First-principles data

Fe2 Si5 V4 (Ibam, No. 72), T = 600 K | r2SCAN | cubic anharmonic force as a percentage of the harmonic force at classical thermal displacements: 19 | % of heat-carrying phonon scattering from 4ph processes: 6 | coherences' conductivity κ_C as a percentage of total lattice thermal conductivity: 11
Ba1 O8 P2 Th1 (C2/c, No. 15) | r2SCAN (remark: without LO-TO splitting) | maximum zone-center phonon frequency (no LO-TO splitting): 1105 1/cm
Ge1 Mg4 Si1 (R-3m, No. 166) | r2SCAN | per-axis rms displacement of Mg atoms from equilibrium at 0 K: 0.059 angstrom | per-axis rms displacement of Ge atoms from equilibrium at 0 K: 0.042 angstrom | per-axis rms displacement of Si atoms from equilibrium at 0 K: 0.052 angstrom
Ba1 F4 Zn1 (Cmc2_1, No. 36) | r2SCAN (remark: signs depend on the cell's orientation) | electro-optic coefficient r42: 1.31 pm/V | electro-optic coefficient r33: -1.20 pm/V | electro-optic coefficient r13: -0.66 pm/V | electro-optic coefficient r23: 0.52 pm/V | electro-optic coefficient r51: 0.12 pm/V